Calculated properties

compound; system; theory; remark; result
O + Ir system (two neutral atoms in free space); lowest-lying state found, measured from the free-atom dissociation limit; scalar-relativistic PBE0; not checked against measurements; "interaction energy (0.2 Å apart) 9604.0 eV; interaction energy (0.25 Å apart) 5914.0 eV; interaction energy (0.3 Å apart) 3831.3 eV; interaction energy (0.35 Å apart) 2554.5 eV; interaction energy (0.4 Å apart) 1764.4 eV; interaction energy (0.45 Å apart) 1257.0 eV"
Tc + Ru system (two neutral atoms in free space); lowest-lying state found, measured from the free-atom dissociation limit; scalar-relativistic CCSD(T); not checked against measurements; "interaction energy (0.45 Å apart) 3746.8 eV; interaction energy (0.5 Å apart) 2726.4 eV; interaction energy (0.6 Å apart) 1551.0 eV; interaction energy (0.7 Å apart) 916.0 eV; interaction energy (0.8 Å apart) 533.0 eV; interaction energy (0.9 Å apart) 309.3 eV"
Fe + W system (two neutral atoms in free space); lowest-lying state found, measured from the free-atom dissociation limit; scalar-relativistic ωB97M-V; "not checked against measurements; lacks spin-orbit coupling, which matters here"; "interaction energy (1.6 Å apart) 3.249 eV; interaction energy (1.8 Å apart) 0.318 eV; interaction energy (2 Å apart) -0.751 eV"
Mg + K system (two neutral atoms in free space); lowest-lying state found, measured from the free-atom dissociation limit; scalar-relativistic ωB97M-V; not checked against measurements; "interaction energy (2.6 Å apart) 1.073 eV; interaction energy (2.8 Å apart) 0.628 eV; interaction energy (3 Å apart) 0.338 eV; interaction energy (3.25 Å apart) 0.126 eV; interaction energy (3.5 Å apart) 0.017 eV"
an isolated pair of neutral N and Ta atoms; lowest electronic state found, relative to the separate atoms; scalar-relativistic PBE0; "not checked against measurements; lacks spin-orbit coupling, which matters here"; "interaction energy (1.4 Å apart) -3.077 eV; interaction energy (1.5 Å apart) -5.355 eV"
Ne + Ru system (two neutral atoms in free space); lowest-lying state found, measured from the free-atom dissociation limit; scalar-relativistic PBE0; not checked against measurements; "interaction energy (0.2 Å apart) 8280.2 eV; interaction energy (0.25 Å apart) 5119.9 eV; interaction energy (0.3 Å apart) 3331.9 eV; interaction energy (0.35 Å apart) 2279.4 eV; interaction energy (0.4 Å apart) 1627.6 eV; interaction energy (0.45 Å apart) 1193.6 eV"
Ar + In system (two neutral atoms in free space); lowest-lying state found, measured from the free-atom dissociation limit; scalar-relativistic PBE0; not checked against measurements; "interaction energy (2 Å apart) 3.837 eV; interaction energy (2.2 Å apart) 1.954 eV; interaction energy (2.4 Å apart) 0.998 eV; interaction energy (2.6 Å apart) 0.503 eV; interaction energy (2.8 Å apart) 0.245 eV; interaction energy (3 Å apart) 0.111 eV"
Ge + Tl system (two neutral atoms in free space); lowest-lying state found, measured from the free-atom dissociation limit; scalar-relativistic LDA; "not checked against measurements; lacks spin-orbit coupling, which matters here"; "interaction energy (1.8 Å apart) 3.627 eV; interaction energy (2 Å apart) -0.018 eV; interaction energy (2.2 Å apart) -1.685 eV; interaction energy (2.4 Å apart) -2.465 eV"
Cl + Co system (two neutral atoms in free space); lowest-lying state found, measured from the free-atom dissociation limit; scalar-relativistic CCSD(T); not checked against measurements; "interaction energy (0.5 Å apart) 881.3 eV; interaction energy (0.6 Å apart) 504.9 eV; interaction energy (0.7 Å apart) 278.2 eV; interaction energy (0.8 Å apart) 156.2 eV; interaction energy (0.9 Å apart) 92.56 eV; interaction energy (1 Å apart) 58.10 eV"
N + Sc system (two neutral atoms in free space); lowest-lying state found, measured from the free-atom dissociation limit; scalar-relativistic PBE0; not checked against measurements; "interaction energy (0.9 Å apart) 34.74 eV; interaction energy (1 Å apart) 18.09 eV; interaction energy (1.1 Å apart) 8.572 eV; interaction energy (1.2 Å apart) 2.935 eV; interaction energy (1.3 Å apart) -0.489 eV; interaction energy (1.4 Å apart) -2.510 eV"
N + Cu system (two neutral atoms in free space); lowest-lying state found, measured from the free-atom dissociation limit; scalar-relativistic r2SCAN; not checked against measurements; "interaction energy (0.9 Å apart) 39.88 eV; interaction energy (1 Å apart) 23.11 eV; interaction energy (1.1 Å apart) 12.53 eV; interaction energy (1.2 Å apart) 5.953 eV; interaction energy (1.3 Å apart) 1.989 eV; interaction energy (1.4 Å apart) -0.299 eV"
Ge + Sn system (two neutral atoms in free space); lowest-lying state found, measured from the free-atom dissociation limit; scalar-relativistic PBE0; not checked against measurements; interaction energy (2.2 Å apart) -1.902 eV
Ni + Ag system (two neutral atoms in free space); lowest-lying state found, measured from the free-atom dissociation limit; scalar-relativistic ωB97M-V; not checked against measurements; "interaction energy (0.7 Å apart) 589.5 eV; interaction energy (0.8 Å apart) 349.2 eV; interaction energy (0.9 Å apart) 216.6 eV; interaction energy (1 Å apart) 137.2 eV; interaction energy (1.1 Å apart) 87.40 eV; interaction energy (1.2 Å apart) 55.71 eV"
Tc + Au system (two neutral atoms in free space); lowest-lying state found, measured from the free-atom dissociation limit; scalar-relativistic r2SCAN; not checked against measurements; "interaction energy (0.4 Å apart) 7728.0 eV; interaction energy (0.45 Å apart) 5376.1 eV; interaction energy (0.5 Å apart) 3825.5 eV; interaction energy (0.6 Å apart) 2090.0 eV; interaction energy (0.7 Å apart) 1210.4 eV; interaction energy (0.8 Å apart) 711.7 eV"
B + Ca system (two neutral atoms in free space); lowest-lying state found, measured from the free-atom dissociation limit; scalar-relativistic LDA; not checked against measurements; "interaction energy (0.1 Å apart) 7526.8 eV; interaction energy (0.125 Å apart) 5300.0 eV; interaction energy (0.15 Å apart) 3929.5 eV; interaction energy (0.2 Å apart) 2366.2 eV; interaction energy (0.25 Å apart) 1516.1 eV; interaction energy (0.3 Å apart) 1010.4 eV"
Se + W system (two neutral atoms in free space); lowest-lying state found, measured from the free-atom dissociation limit; scalar-relativistic Hartree-Fock; not checked against measurements; "interaction energy (0.8 Å apart) 511.8 eV; interaction energy (0.9 Å apart) 317.2 eV"